DFT results

Compound & Symmetry & Case & Method & Average volume per atom [Å^3/atom] \\
\hline
CoHgF2 & R-3m & spins parallel & AM05 & 14 \\
monoclinic Rb$_{2}$PbBr$_{4}$ & C2/m & - & PBEsol & 36 \\